DFT-r2SCAN run on CaNb2WSe6 [P-62m, hexagonal] finished: formation energy = -1.2 eV per atom
r²SCAN+rVV10 run on LiGaSiTe4 [I-4, tetragonal] finished: formation energy = -0.4 eV per atom